According to r²SCAN+rVV10, an O atom (in MoO2; bonded to Mo; one of 2 alike) of the adsorbed product of the step O-H* + O-MoO2Cl* → (O)2MoO2* + HCl (earlier: MoO2Cl2 binds at O-H and loses Cl as HCl) on (OH + H)/Si(100)-(2×1) (one pair per dimer, all OH on one side of the row) (at a coverage of 0.85/nm²) (remark: the product may have lower forms) has an O-Mo bond distance of 1.68 Å and a height relative to the topmost heavy atom of the surface before adsorption of 2.2 Å.